DFT results

We ran PBEsol on Sc4Ir3 in #166 and found that its density of states within about 0.2 eV of the Fermi level is 0.573 states/eV per atom, its shear modulus (Hill average) is 53.94 GPa, its Young's modulus (Hill average) is 143.3 GPa, its elastic constant C11 is 212.8 GPa, its elastic constant C12 is 104.5 GPa and its elastic constant C13 is 107.4 GPa.
When ordered ZnGa0.5Al0.5 in #12 (+1.2% biaxial strain in the (001) plane) is calculated with r2SCAN (remark: doubtful: the k-mesh, or the interpolation on it, may be too coarse), the density of states within about 0.2 eV of the Fermi level is 0.289 states/eV per atom and the mean Fermi velocity is 14.25 10⁵ m/s.
When Cr2PtB2 in #71 is calculated with PBEsol (remark: not the ground state; doubtful), the density of states within about 0.2 eV of the Fermi level is 0.740 states/eV per atom.
When InAl2 in #164 (-1% biaxial strain in the (0001) plane) is calculated with PBEsol, the density of states within about 0.2 eV of the Fermi level is 0.416 states/eV per atom, the mean Fermi velocity is 12.97 10⁵ m/s, the energy relative to the unstrained cell is 1.735 meV/atom and the mean in-plane stress, positive in tension is -1.516 GPa.
When SrYMg4Pt2 in Amm2 (+2% uniaxial strain along [100]) is calculated with WC, the density of states within about 0.2 eV of the Fermi level is 0.569 states/eV per atom.
When PdPt4 in #12 is calculated with r2SCAN, the density of states within about 0.2 eV of the Fermi level is 1.795 states/eV per atom.
Experimentally, TaN (hcp) has a Young's modulus of 575.6 GPa. When delta-tantalum nitride in #225 is calculated with SOGGA11, the density of states within about 0.2 eV of the Fermi level is 0.409 states/eV per atom, the mean Fermi velocity is 9.826 10⁵ m/s, the shear modulus (Hill average) is 142.6 GPa, the Young's modulus (Hill average) is 376.6 GPa, the elastic constant C11 is 761.1 GPa and the elastic constant C12 is 143.8 GPa.
We ran r2SCAN-L on YLuAu6 in #25 (+1.5% uniaxial strain along [001]) and found that its density of states within about 0.2 eV of the Fermi level is 0.323 states/eV per atom.
When AsTe in #225 (+1% uniaxial strain along [001], other dimensions held) is calculated with r2SCAN, the density of states within about 0.2 eV of the Fermi level is 0.487 states/eV per atom, the mean Fermi velocity is 15.74 10⁵ m/s, the energy relative to the unstrained cell is 1.049 meV/atom and the uniaxial stress, positive in tension is 1.355 GPa.
When LuCo2Ni in P4/mmm is calculated with WC, the density of states within about 0.2 eV of the Fermi level is 1.127 states/eV per atom, the mean Fermi velocity is 2.313 10⁵ m/s, the spin polarisation near the Fermi level is -83.16 % and the largest spin moment on one atom is 1.280 μB.
When TiMnTe4 in #164 (+3% biaxial strain in the (0001) plane) is calculated with LDA, the density of states within about 0.2 eV of the Fermi level is 0.672 states/eV per atom, the spin polarisation near the Fermi level is -38.55 %, the largest spin moment on one atom is 2.519 μB, the magnetocrystalline anisotropy (positive for an easy axis) is 0.320 meV/atom, the magnetocrystalline anisotropy per volume (positive for an easy axis) is 2.121 MJ/m³ and the orbital moment of the most magnetic element is 0.062 μB.
When Pb3Ge6C in #160 (on the lattice of Sn3Ge6C) is calculated with PBEsol, the density of states within about 0.2 eV of the Fermi level is 0.355 states/eV per atom.
We ran HSE06 on Ca6Al2O in #225 (on the lattice of Ca6In2O) and found that its density of states within about 0.2 eV of the Fermi level is 0.891 states/eV per atom, its elastic constant C11 is 10.64 GPa, its elastic constant C12 is 43.82 GPa and its elastic constant C44 is 34.76 GPa.
We ran PBEsol on LaLuP2 in #166 and found that its density of states within about 0.2 eV of the Fermi level is 0.133 states/eV per atom.
When Ti3Mo2Al in #123 (at 12 GPa) is calculated with HSE06, the density of states within about 0.2 eV of the Fermi level is 0.654 states/eV per atom.
We ran PBEsol on TiCo3Al5 in Imm2 (on the lattice of TiPt3Al5) and found that its density of states within about 0.2 eV of the Fermi level is 0.853 states/eV per atom.
We ran MGGAC on Ir7Pd2 in #189 and found that its density of states within about 0.2 eV of the Fermi level is 1.284 states/eV per atom.
We ran PBEsol on Y2FeC in #71 (-0.5% biaxial strain in the (001) plane) and found that its density of states within about 0.2 eV of the Fermi level is 0.797 states/eV per atom, its mean Fermi velocity is 3.000 10⁵ m/s, its spin polarisation near the Fermi level is 6.87 %, its largest spin moment on one atom is 0.824 μB, its energy relative to the unstrained cell is 0.699 meV/atom and its mean in-plane stress, positive in tension is -1.121 GPa.
When Hf3AuCu2Zn3 in #189 is calculated with PBEsol, the density of states within about 0.2 eV of the Fermi level is 0.668 states/eV per atom.
When HfWSe4 in P2/m (+2.25% biaxial strain in the (001) plane) is calculated with TASK, the density of states within about 0.2 eV of the Fermi level is 0.564 states/eV per atom.
When Zr2MnIn in #123 (at 7.5 GPa) is calculated with PBEsol+SOC, the density of states within about 0.2 eV of the Fermi level is 0.919 states/eV per atom, the largest spin moment on one atom is 2.922 μB and the largest orbital moment on one atom, in size is 0.012 μB.
When Fe4PtPdNi2 in Cmmm (at 10 GPa) is calculated with vdW-DF-cx, the density of states within about 0.2 eV of the Fermi level is 0.609 states/eV per atom, the spin polarisation near the Fermi level is -34.88 % and the largest spin moment on one atom is 2.619 μB.
When HfPd3Si4 in #6 is calculated with PBEsol, the density of states within about 0.2 eV of the Fermi level is 0.338 states/eV per atom.
We ran LDA on Ta3Ir4Ag in #123 and found that its density of states within about 0.2 eV of the Fermi level is 0.763 states/eV per atom.